crystal  symmetry  system  experiment  method  result
yavapaiite-type SnBaP2O8  -  +1.6% uniaxial strain parallel to [001]  unstrained SnBaP2O8 (C2/m): optical gap = 3.65 eV (UV absorption edge, UV-Vis absorption)  HSE06@PBE  calculated min. direct gap 5.932 eV
monoclinic aluminum indium arsenide AlIn5As6  Cm, monoclinic  -1% uniaxial strain parallel to [010]  -  DFT-PBEsol  length of lattice vector a 7.388 Å; unit-cell edge length b 12.62 Å; c 7.388 Å; density 5.381 g/cm^3; mean distance to the closest neighbouring atom 2.554 Å; shortest As–neighbor distance in the first coordination shell 2.472 Å
orthorhombic titanium vanadium tungsten nitride TiVW2N2  C2221, orthorhombic  -3% (001) biaxial strain, out-of-plane dimension fixed  -  DFT (LDA)  electronic density of states near the Fermi level (within about 0.4 eV) 0.386 states/eV per atom; strain energy 49.35 meV atom⁻¹; mean in-plane stress σ∥ (positive = tensile) -25.52 GPa
rhombohedral magnesium tin arsenide MgSnAs2  R3m, rhombohedral  -  -  PBE+D3(BJ)  atomic volume 27.4 A^3/atom